Simulation summary

compound; case; theory; remark; result
hydroxylated α-cristobalite SiO2(101) (single silanols, 4.9 OH/nm²); band of the antisymmetric Mo-Cl stretch of Cl bonded to Mo (one mode per cell) at the reacting site after the step O-MoCl4* + H2O + H2O → O-MoCl3(OH)* + HCl + H2O (earlier: MoCl5 binds at O-H and loses Cl as HCl), computational cell 1.6 nm² in area; rev-vdW-DF2; the product may have lower forms; mean length of the bonds involved in the stretch 2.314 Å
H–Si(100)(2×1) with one Si–H bond per dimer atom; "band of the antisymmetric Si-O stretch of O bonded to C and Si (mixed with the skeletal bend at Si bonded to C, two O and Si; one mode per cell) at the reacting site after the step Si-H* + Si(nPr)(OMe)3 → Si-Si(nPr)(OMe)2* + MeOH, computational cell 1.2 nm² in area"; r²SCAN+rVV10; the product may have lower forms; "mean length of the bonds involved in the stretch 1.647 Å; Cartesian force constant of the bonded pair projected onto the bond axis 23.3 eV/Å²; relative contribution of the named vibration to the band 52 %"